{"formula": "Co5Al", "sg": "Cmmm", "xc": "r²SCAN", "nearest neighbours (Co–Co) [Å]": 2.40, "nearest neighbours (Co–Al) [Å]": 2.44}
{"formula": "FrCuF3", "sg": "I4/mcm", "xc": "r²SCAN", "nearest neighbours (Cu–F) [Å]": 1.84, "nearest neighbours (Fr–F) [Å]": 3.12}
{"formula": "PtSn5Se4", "sg": "I4/mmm", "xc": "r2SCAN+rVV10", "shear modulus [GPa]": 24.9, "Young's modulus [GPa]": 65.8, "Poisson ratio": 0.32, "density [g/cm³]": 7.39, "hydrostatic bulk modulus [GPa]": 61.8, "universal anisotropy index": 2.5}
{"formula": "Ce2MgNi2", "sg": "P4/mbm", "xc": "r²SCAN", "unscreened plasma energy of free electrons [eV]": 2.68, "lowest plasmon [eV]": 12.77, "plasmonic quality −ε1/ε2 at 633 nm": 0.03, "sunlight absorbed by an opaque piece [%]": 40, "daylight through a 10 nm film [%]": 23, "width of hyperbolic range [eV]": 0.00}